| Crystal | Functional | Remark | Adatom binding energy at the foot of the step, relative to the free atom (negative if bound) [eV] |
|---|---|---|---|
| a single Rh adatom at a B step (with a triangular microfacet), with Ta in every second site of its edge, of Rh(111) | GGA-PBEsol | the same calculation in r2SCAN+rVV10 missed its lab check on metal adatoms; the added element's arrangement is assumed | -6.331 |
| isolated Ti adatom at the A step of stepped Ru(0001) (square microfacet) | r²SCAN+rVV10 | this method missed its lab check on metal adatoms; the slab's magnetism may be an artefact | -6.629 |
| isolated Mo adatom at an Al-alloyed close-packed step edge on Mo(110) (Al in alternate edge sites) | RPBE | the same calculation in r2SCAN+rVV10 missed its lab check on metal adatoms; the adatom is metastable, as it's lower once it enters or rearranges the surface; the added element's arrangement is assumed | -5.165 |
| isolated Cu adatom at an In-alloyed close-packed step edge on Cu(100) (In in alternate edge sites) | r²SCAN+rVV10 | this method missed its lab check on metal adatoms; the adatom is metastable, as it's lower once it enters or rearranges the surface; the added element's arrangement is assumed | -3.909 |
| single Ir adatom at an W-substituted B-type step of Ir(111), with every second edge atom replaced by W | r²SCAN+rVV10 | this method missed its lab check on metal adatoms; the added element's arrangement is assumed | -6.973 |